Simulation summary

We ran r2SCAN+rVV10 on an isolated Ru adatom on one Nb layer pseudomorphic with W(110) (remark: not checked against measurements; the added element's arrangement is assumed) and found that its lowest hopping diffusion barrier is 0.601 eV.
We ran r2SCAN+rVV10 on an isolated Co adatom on one Ir layer pseudomorphic with Ru(0001) (remark: not checked against measurements; the added element's arrangement is assumed) and found that its lowest hopping diffusion barrier is 0.180 eV.